Relaxed structures from a DFT study of randomly placed Ga atoms on Ru sites in Ru (P63/mmc); 12.0 per 100 lattice sites

They can include metastable forms, forms that only their symmetry keeps from distorting, and reference structures, such as a clean host or a free molecule. Many lattices were held, and may come from another functional. Learned potentials proposed many of the starting structures, and made any amorphous part.

A periodic cell (23 Ga and 169 Ru atoms), relaxed in PBEsol with the lattice free:
192
Lattice="5.3585 -9.307 -8.558 10.723 0.0158 8.5444 -5.3863 -9.3236 8.5586" pbc="T T T"
Ru 3.988 -8.55 -5.351
Ga 6.685 -8.556 -5.424
Ru 5.311 -10.886 -5.348
Ru 6.709 -10.075 -3.251
Ga 8.082 -7.762 -3.25
Ru 2.671 -12.408 -3.207
Ru 5.357 -12.412 -3.233
Ru 4.011 -10.089 -3.208
Ru 9.373 -10.098 -3.226
Ru 5.386 -7.773 -3.222
Ru 2.692 -7.738 -3.209
Ru 4.033 -5.436 -3.178
Ru 2.652 -15.504 -1.074
Ru 1.326 -13.211 -1.084
Ru 4 -13.179 -1.083
Ru 6.663 -13.201 -1.125
Ru 2.674 -10.881 -1.106
Ru 5.315 -10.904 -1.122
Ru 7.995 -10.893 -1.107
Ga 10.664 -10.911 -1.059
Ru 1.348 -8.484 -1.079
Ru 3.943 -8.539 -1.12
Ru 9.338 -8.522 -1.077
Ru 2.69 -6.224 -1.075
Ru 5.356 -6.204 -1.08
Ga 1.33 -3.878 -1.076
Ru 4.044 -3.893 -1.086
Ga 6.653 -8.563 -1.035
Ga 12.06 -8.484 -0.97
Ru 8.055 -6.236 -1.016
Ru -0.031 -17.087 1.037
Ru 2.669 -17.065 1.01
Ru 2.681 -12.437 1.046
Ga 4.007 -10.105 1.028
Ru 4.01 -5.432 1.022
Ru 6.697 -5.435 1.01
Ru 5.368 -3.094 1.016
Ru 1.338 -0.801 1.003
Ru 1.329 -14.774 1.067
Ru 4.003 -14.753 1.08
Ru 6.656 -14.741 1.06
Ga -0.021 -12.467 1.109
Ga 10.768 -12.53 1.079
Ru 5.315 -12.444 1.055
Ga 7.976 -12.401 1.083
Ru 1.325 -10.095 1.098
Ru 6.671 -10.083 1.105
Ru 12.032 -10.102 1.097
Ru 14.731 -10.061 1.053
Ru 9.37 -10.048 1.066
Ru -0.009 -7.77 1.058
Ru 2.652 -7.757 1.05
Ru 5.339 -7.758 1.055
Ru 8.038 -7.774 1.127
Ru 10.681 -7.763 1.122
Ru 13.404 -7.736 1.111
Ru 1.341 -5.445 1.093
Ru 9.387 -5.419 1.068
Ru -0.024 -3.107 1.099
Ru 2.681 -3.096 1.098
Ru 3.98 -13.185 3.145
Ru 5.34 -1.517 3.15
Ru 4.037 -17.87 3.176
Ru -0.023 -15.502 3.21
Ru 2.659 -15.527 3.156
Ru 5.351 -15.542 3.201
Ru 8.025 -15.479 3.154
Ru 6.676 -13.184 3.205
Ru 12.082 -13.202 3.24
Ru 9.368 -13.144 3.207
Ru -0.027 -10.874 3.244
Ru 2.674 -10.887 3.214
Ru 13.421 -10.859 3.186
Ru 5.335 -10.844 3.193
Ga 10.685 -10.809 3.205
Ru 1.292 -8.553 3.207
Ru -1.35 -8.53 3.211
Ga 3.967 -8.516 3.212
Ru 6.685 -8.542 3.21
Ru 9.337 -8.472 3.226
Ru 12.075 -8.484 3.22
Ru 0.002 -6.219 3.21
Ru 2.634 -6.186 3.219
Ga 5.368 -6.205 3.161
Ru 8.061 -6.2 3.217
Ru 10.695 -6.186 3.187
Ru 13.417 -6.197 3.201
Ru -1.345 -3.864 3.221
Ru 1.352 -3.889 3.178
Ru 3.982 -3.851 3.207
Ru 9.409 -3.863 3.184
Ga 6.737 -3.816 3.199
Ru 2.695 -1.589 3.204
Ru -1.35 -13.23 3.253
Ru 1.345 -13.198 3.26
Ru 7.965 -10.835 3.256
Ga 8.035 -17.009 5.31
Ga 4.022 -14.748 5.332
Ga 9.395 -14.658 5.322
Ru 12.071 -14.73 5.342
Ru -2.699 -12.431 5.319
Ru 0.009 -12.436 5.341
Ga 5.401 -12.404 5.346
Ru 8.041 -12.362 5.33
Ru 10.733 -12.366 5.342
Ru -1.348 -10.092 5.349
Ru 12.036 -10.075 5.323
Ru 9.359 -10.049 5.336
Ru -2.718 -7.766 5.336
Ru -0.028 -7.772 5.326
Ru 8.021 -7.751 5.347
Ru 10.718 -7.736 5.345
Ru -1.365 -5.439 5.346
Ru 1.306 -5.447 5.329
Ru 4.048 -5.414 5.314
Ru 9.389 -5.38 5.334
Ru 12.059 -5.415 5.288
Ru 5.332 -3.112 5.322
Ru 10.713 -3.055 5.284
Ga 6.707 -0.825 5.258
Ru 5.438 -17.157 5.395
Ru 1.315 -14.74 5.362
Ru 6.736 -14.726 5.352
Ru 2.66 -12.445 5.38
Ru 1.304 -10.096 5.361
Ga 3.992 -10.069 5.388
Ru 6.699 -10.072 5.357
Ru 2.646 -7.751 5.384
Ru 5.366 -7.73 5.383
Ru 6.689 -5.461 5.367
Ru 2.665 -3.109 5.355
Ru 8.061 -3.123 5.374
Ru -2.703 -10.854 7.446
Ru 1.321 -8.545 7.448
Ru 2.63 -6.187 7.428
Ru 6.715 -3.868 7.433
Ru 9.359 -17.838 7.481
Ru 5.341 -15.477 7.483
Ru 10.691 -15.506 7.496
Ru 1.306 -13.196 7.502
Ru 4.014 -13.214 7.54
Ru 6.694 -13.192 7.532
Ru 9.346 -13.18 7.487
Ru -0.036 -10.872 7.483
Ru 2.677 -10.862 7.504
Ru 7.993 -10.844 7.502
Ga 10.702 -10.799 7.472
Ru -1.37 -8.558 7.487
Ru -4.061 -8.544 7.505
Ru 3.998 -8.526 7.482
Ru 6.711 -8.542 7.479
Ru 9.37 -8.475 7.49
Ru -0.011 -6.226 7.497
Ga 5.339 -6.194 7.51
Ru 8.055 -6.211 7.479
Ru 10.68 -6.203 7.473
Ru 3.967 -3.857 7.461
Ru 9.345 -3.857 7.488
Ru 8.014 -1.528 7.48
Ru 10.695 -1.512 7.474
Ru 8.031 -15.477 7.55
Ru 5.377 -10.855 7.56
Ru 9.361 -14.762 9.628
Ru 6.683 -14.748 9.638
Ru 2.656 -12.417 9.585
Ru 5.356 -12.407 9.625
Ru 8.015 -12.398 9.637
Ru -1.388 -10.099 9.617
Ru 1.31 -10.113 9.612
Ru 4.005 -10.095 9.6
Ru 8.02 -7.753 9.622
Ru -0.023 -7.748 9.596
Ga 2.669 -7.744 9.583
Ru 6.729 -5.475 9.646
Ru 4.001 -5.423 9.645
Ru 9.378 -5.41 9.62
Ru 8.066 -3.087 9.61
Ru 6.698 -10.072 9.65
Ru 9.372 -10.075 9.654
Ru 5.376 -7.742 9.663
Ru 2.689 -10.827 11.697
Ru 5.337 -10.844 11.74
Ru 8.03 -10.848 11.748
Ru 1.317 -8.52 11.699
Ru 3.967 -8.541 11.734
Ru 5.352 -6.184 11.716
Ru 6.668 -13.175 11.762
Ru 6.693 -8.532 11.763
Ru 8.025 -6.189 11.759
Ru 4.013 -10.096 13.89
Ru 6.649 -10.067 13.894
Ru 5.366 -7.757 13.886

A periodic cell (23 Ga and 169 Ru atoms), relaxed in PBEsol with the lattice free:
192
Lattice="-8.0575 9.3025 -4.2592 -2.6939 4.6631 12.8192 10.7521 9.3105 0.0009" pbc="T T T"
Ru -6.722 8.524 -3.166
Ru -5.387 10.868 -3.184
Ga -2.672 10.855 -3.219
Ru -4.021 13.199 -3.209
Ru -1.307 13.196 -3.216
Ru -0.013 15.54 -3.221
Ru 2.694 15.5 -3.215
Ru 1.366 17.81 -3.21
Ru -4.013 5.416 -1.129
Ru 1.344 5.433 -1.099
Ru -5.352 7.736 -1.146
Ru -2.701 7.741 -1.116
Ru 0.008 7.743 -1.086
Ru -6.726 10.089 -1.145
Ru -3.994 10.06 -1.103
Ru -1.326 10.113 -1.078
Ru 4.015 10.097 -1.059
Ru 6.719 10.094 -1.087
Ru -5.34 12.424 -1.098
Ru -2.705 12.394 -1.09
Ru 0.018 12.401 -1.081
Ru 2.69 12.413 -1.052
Ru 1.372 14.73 -1.071
Ru 4.016 14.742 -1.101
Ga -1.342 14.789 -1.079
Ru 2.686 17.029 -1.099
Ru 0.022 17.102 -1.062
Ru -1.333 5.423 -1.017
Ru 2.68 7.754 -1.044
Ru 1.322 10.091 -1.045
Ru 5.406 12.379 -1.047
Ru 8.043 12.409 -1.048
Ru -1.317 3.878 1.024
Ru 0.004 6.152 1.036
Ru 5.387 6.247 1.019
Ga -6.744 8.511 0.976
Ga -5.402 10.896 0.99
Ga 5.39 15.449 1.042
Ru 0.039 1.564 1.076
Ru 1.336 3.882 1.054
Ru -2.706 6.201 1.053
Ru 2.692 6.211 1.069
Ru -4.085 8.512 1.054
Ga -1.308 8.476 1.062
Ru 1.367 8.538 1.07
Ru 3.997 8.503 1.076
Ru 6.722 8.519 1.061
Ru -8.026 10.829 1.124
Ga -2.697 10.84 1.084
Ru 0.02 10.833 1.093
Ga 5.314 10.832 1.11
Ru 2.625 10.872 1.095
Ga 8.125 10.85 1.057
Ru -6.69 13.16 1.081
Ru -3.996 13.216 1.076
Ga -1.303 13.223 1.093
Ru 1.378 13.194 1.075
Ru 4.001 13.156 1.069
Ru 6.718 13.19 1.078
Ru 0.032 15.523 1.113
Ru 2.659 15.482 1.071
Ru -2.692 15.55 1.103
Ru -1.325 17.803 1.088
Ru 1.338 17.804 1.097
Ru 0.04 3.076 3.241
Ru -4.069 5.434 3.226
Ga -1.382 5.42 3.174
Ru 1.392 5.405 3.155
Ru 4.002 5.431 3.201
Ru -0.016 7.736 3.233
Ru 2.685 7.742 3.224
Ru -5.48 7.766 3.175
Ru -2.76 7.846 3.175
Ru 5.373 7.813 3.191
Ru 1.312 10.049 3.225
Ru -4.068 10.124 3.177
Ru 6.75 10.092 3.235
Ru 9.425 10.068 3.222
Ru -8.087 12.445 3.208
Ru -0.008 12.414 3.248
Ru 2.687 12.401 3.242
Ru 5.384 12.428 3.243
Ru 8.045 12.393 3.191
Ru 1.315 14.699 3.227
Ru 4.048 14.681 3.241
Ru -3.997 14.794 3.235
Ru -2.681 17.091 3.235
Ru 1.325 19.381 3.242
Ga -6.734 10.106 3.282
Ru -1.361 10.072 3.251
Ru 4.027 10.058 3.26
Ru -2.655 12.432 3.255
Ga -5.335 12.532 3.263
Ru -1.334 14.752 3.267
Ga 2.612 16.963 3.267
Ru -0.033 17.052 3.259
Ru -1.316 3.891 5.348
Ru -2.687 6.23 5.343
Ga -4.142 8.546 5.296
Ru 2.688 10.844 5.313
Ru -2.707 10.91 5.334
Ru 5.369 10.87 5.335
Ru -9.406 13.225 5.323
Ru -1.349 13.186 5.345
Ru 1.337 13.159 5.332
Ru 4.031 13.191 5.318
Ru 5.364 15.485 5.322
Ru 0.001 20.173 5.332
Ga 0.094 6.16 5.378
Ru 2.75 6.202 5.359
Ru 1.378 8.545 5.362
Ru 4.045 8.53 5.354
Ga -1.308 8.556 5.374
Ru -8.078 10.867 5.405
Ru -5.409 10.915 5.388
Ru 0.017 10.877 5.366
Ga 8.085 10.888 5.354
Ru -6.727 13.183 5.409
Ru -4.006 13.208 5.413
Ru 6.72 13.233 5.354
Ru -5.36 15.509 5.384
Ru -2.683 15.54 5.369
Ru -0.003 15.522 5.366
Ru 2.687 15.493 5.423
Ru -1.363 17.836 5.382
Ru -3.998 17.86 5.371
Ru 1.342 17.852 5.401
Ru 3.954 17.856 5.39
Ru -1.329 5.431 7.508
Ru 1.371 5.473 7.525
Ru -5.377 7.747 7.486
Ru -2.728 7.774 7.488
Ru 0.026 7.776 7.515
Ru 2.699 7.769 7.459
Ru -6.73 10.106 7.476
Ru -4.029 10.075 7.474
Ru -1.358 10.094 7.488
Ru 1.328 10.093 7.463
Ru 4.057 10.084 7.494
Ru 6.73 10.095 7.514
Ru -8.064 12.402 7.494
Ru -5.367 12.426 7.483
Ru -2.663 12.425 7.494
Ru -0.02 12.413 7.478
Ga 2.698 12.426 7.485
Ru 5.408 12.411 7.465
Ru 8.072 12.416 7.515
Ru -6.71 14.738 7.483
Ru -1.345 14.737 7.492
Ru 4.045 14.749 7.465
Ru -4.028 14.76 7.471
Ru 1.317 14.754 7.466
Ru 6.717 14.753 7.466
Ru -5.363 17.082 7.489
Ru -2.678 17.071 7.508
Ru -0.002 17.058 7.504
Ru 2.685 17.054 7.468
Ru -1.335 19.412 7.478
Ru 1.332 19.406 7.502
Ru -0.006 21.696 7.493
Ru -2.709 6.192 9.573
Ru -0.003 6.203 9.584
Ga -4.027 8.548 9.642
Ru -1.343 8.565 9.591
Ga 1.341 8.552 9.617
Ru -8.062 10.85 9.608
Ru -5.388 10.865 9.598
Ru -2.681 10.897 9.608
Ru -0.021 10.903 9.614
Ru 2.701 10.884 9.646
Ru 5.361 10.889 9.61
Ru -6.705 13.159 9.586
Ru -4.023 13.163 9.649
Ru -1.339 13.174 9.622
Ru 6.722 13.204 9.603
Ru -2.653 15.523 9.631
Ru -0.052 15.53 9.637
Ga 2.67 15.502 9.609
Ru 5.387 15.507 9.627
Ru -1.342 17.841 9.631
Ru 1.341 17.849 9.61
Ru 4.034 17.852 9.607
Ru 1.317 13.161 9.67
Ru 4.046 13.157 9.67
Ga -1.35 5.442 11.738
Ru 2.678 12.432 11.742
Ru 5.388 12.422 11.748
Ru 6.725 14.738 11.725
Ru -2.683 7.79 11.75
Ru 0.004 7.804 11.764
Ru 1.316 10.09 11.788
Ru 4.035 10.098 11.768

A periodic cell (23 Ga and 169 Ru atoms), relaxed in PBEsol with the lattice free:
192
Lattice="1.3372 -2.3375 12.8363 -12.0662 -6.9794 0.0095 6.7101 -11.638 -4.2721" pbc="T T T"
Ru -5.343 -17.043 -3.263
Ru -4.004 -14.706 -3.259
Ru 3.99 -10.05 -3.282
Ru -2.674 -17.063 -3.189
Ru -1.333 -14.774 -3.196
Ru 1.354 -14.784 -3.19
Ga 0.042 -12.463 -3.152
Ru 2.702 -12.388 -3.191
Ru 5.365 -12.413 -3.199
Ru -3.989 -17.852 -1.067
Ga -5.302 -15.463 -1.072
Ru -2.642 -15.523 -1.06
Ru -0.001 -15.509 -1.064
Ru -6.711 -13.199 -1.078
Ru 4.049 -13.204 -1.084
Ru -3.999 -13.143 -1.091
Ru -5.37 -10.853 -1.109
Ga 2.622 -10.85 -1.058
Ga 5.405 -10.845 -1.12
Ru -4.025 -8.507 -1.106
Ru 3.985 -8.532 -1.085
Ru 1.349 -3.887 -1.069
Ru -1.351 -13.187 -1.043
Ru 1.337 -13.241 -1.003
Ru -8.024 -10.864 -1.018
Ru -2.674 -10.895 -1.039
Ru -0.025 -10.85 -1.025
Ru -6.7 -8.535 -1.038
Ru -1.364 -8.509 -0.979
Ru 1.318 -8.492 -1.032
Ru -2.68 -6.205 -1.036
Ru 0.005 -6.161 -1.003
Ru 2.68 -6.231 -1.03
Ru -0.009 -12.404 1.028
Ru 0.002 -7.728 1.046
Ru -4.042 -5.42 1.029
Ru -5.351 -17.071 1.106
Ru -2.695 -17.067 1.092
Ru -6.707 -14.795 1.099
Ru -4.005 -14.779 1.133
Ru 1.387 -14.769 1.056
Ru -1.338 -14.72 1.082
Ga -5.398 -12.455 1.073
Ru -8.069 -12.41 1.067
Ru -2.654 -12.443 1.104
Ru 2.675 -12.414 1.095
Ga 5.352 -12.412 1.1
Ru -9.361 -10.075 1.073
Ru -6.7 -10.075 1.093
Ru -1.318 -10.071 1.097
Ru 1.308 -10.094 1.083
Ru 4.023 -10.054 1.106
Ga -4.002 -10.021 1.068
Ru -8.03 -7.772 1.065
Ru 2.694 -7.787 1.06
Ru -10.727 -7.737 1.075
Ru -5.387 -7.72 1.096
Ru -2.655 -7.724 1.092
Ru -6.693 -5.444 1.072
Ru -1.343 -5.428 1.054
Ru 1.362 -5.424 1.08
Ru -2.703 -3.08 1.121
Ru 0.016 -3.094 1.069
Ru 0.033 -1.559 3.141
Ru -4.028 -17.894 3.164
Ru -1.335 -17.833 3.181
Ru -5.368 -15.517 3.209
Ru -2.666 -15.532 3.191
Ru 0 -15.533 3.168
Ru 2.673 -15.532 3.232
Ru -6.706 -13.206 3.248
Ru -4.01 -13.183 3.23
Ru -1.355 -13.203 3.233
Ga 1.308 -13.152 3.181
Ru 6.696 -13.19 3.248
Ru -8.035 -10.871 3.201
Ru -2.682 -10.855 3.221
Ru 2.695 -10.862 3.214
Ru -0.02 -10.827 3.217
Ru -9.39 -8.519 3.23
Ru -6.688 -8.539 3.22
Ru -4.022 -8.505 3.232
Ru -1.326 -8.544 3.245
Ga 1.367 -8.537 3.213
Ru 4.038 -8.549 3.201
Ru -8.046 -6.21 3.214
Ru -5.39 -6.205 3.245
Ru 0.024 -6.189 3.217
Ru 2.674 -6.187 3.194
Ga -2.694 -6.147 3.199
Ru -4.014 -3.863 3.207
Ru 1.362 -3.874 3.152
Ru -1.324 -3.844 3.198
Ru 3.994 -13.175 3.255
Ru 5.369 -10.88 3.25
Ru -5.342 -10.836 3.27
Ru -5.375 -17.07 5.343
Ga -2.697 -17.107 5.337
Ru -6.704 -14.754 5.315
Ru -1.346 -14.763 5.333
Ru -8.056 -12.413 5.3
Ru -5.346 -12.417 5.296
Ru -2.686 -12.432 5.337
Ru -0.024 -12.383 5.336
Ru 4.042 -10.106 5.297
Ru -10.704 -7.759 5.328
Ru -8.037 -7.772 5.346
Ru -1.328 -5.465 5.342
Ru -6.704 -5.431 5.344
Ru -2.705 -3.13 5.335
Ga 0.079 -3.143 5.311
Ru -4.04 -19.456 5.365
Ru 0.028 -17.098 5.351
Ga 1.326 -14.77 5.369
Ru 4.038 -14.802 5.365
Ru -4.032 -14.728 5.365
Ru 2.675 -12.461 5.362
Ru 5.359 -12.432 5.351
Ru -9.336 -10.085 5.355
Ru -6.711 -10.093 5.371
Ru -4.011 -10.108 5.352
Ru -1.321 -10.136 5.371
Ru 1.337 -10.117 5.372
Ru -5.377 -7.753 5.367
Ga -2.676 -7.782 5.412
Ru 0.034 -7.769 5.356
Ru 2.679 -7.75 5.4
Ru 1.366 -5.466 5.351
Ru -4.038 -5.401 5.391
Ru -5.35 -15.539 7.448
Ru 0.037 -6.243 7.449
Ru -1.319 -17.855 7.52
Ru -4.038 -17.824 7.521
Ru 0.073 -15.564 7.505
Ru 2.661 -15.556 7.516
Ru -2.694 -15.535 7.496
Ga -6.696 -13.15 7.459
Ru -4.04 -13.202 7.504
Ga -1.387 -13.228 7.472
Ru 1.33 -13.214 7.514
Ru 4.018 -13.19 7.492
Ru 6.702 -13.181 7.505
Ru 0.005 -10.888 7.496
Ga 2.736 -10.863 7.45
Ru 5.388 -10.871 7.468
Ru -8.061 -10.833 7.494
Ru -5.351 -10.83 7.505
Ru -2.682 -10.837 7.484
Ru -9.397 -8.559 7.481
Ru -4.024 -8.569 7.537
Ru -6.705 -8.546 7.49
Ru 1.326 -8.527 7.455
Ru 4.04 -8.504 7.481
Ru -5.368 -6.209 7.497
Ru -2.712 -6.208 7.501
Ru 2.667 -6.217 7.503
Ga -1.354 -3.896 7.47
Ru 1.366 -3.902 7.516
Ru -1.325 -8.547 7.56
Ru -5.373 -17.119 9.622
Ru -1.352 -14.758 9.639
Ru -3.981 -14.743 9.631
Ru 2.637 -12.384 9.611
Ru -9.375 -10.099 9.65
Ru -6.715 -10.093 9.643
Ru -4.027 -10.101 9.649
Ru -1.375 -10.068 9.649
Ru 4.008 -10.096 9.636
Ru -8.044 -7.783 9.632
Ru -2.69 -7.802 9.628
Ru 2.696 -7.736 9.625
Ga -1.324 -5.555 9.636
Ru -4.064 -5.467 9.636
Ru 1.362 -5.442 9.639
Ru -0.031 -3.119 9.625
Ga -6.686 -14.767 9.662
Ru -8.064 -12.414 9.669
Ru -5.355 -12.417 9.664
Ru -2.696 -12.415 9.661
Ga -0.062 -12.376 9.699
Ga 1.303 -9.999 9.684
Ru -5.375 -7.768 9.651
Ru 0.006 -7.768 9.653
Ru -8.06 -10.857 11.796
Ru -6.715 -8.554 11.771
Ru -9.384 -8.545 11.752
Ru -4.022 -8.543 11.777
Ru -5.378 -6.212 11.763
Ru -2.691 -6.221 11.793
Ru 0.011 -6.2 11.835
Ga -1.346 -3.858 11.806
Ru 1.368 -3.896 11.758
